DFT results

With r²SCAN+rVV10, we obtain for the band of the O-H stretch of weakly hydrogen-bonded OH bonded to Si (the lower in wavenumber of 2 such; 2 modes per cell) at the reacting site before the step O-H* + SiMe3(NC4H8) → O-SiMe2(NC4H8)* + CH4 on (101) surface of α-cristobalite SiO2 with 4.9 Q³ silanols/nm² (1.6 nm² supercell) (remark: not checked against measurements) an IIR per cell (E ⊥ surface) of 35 km/mol.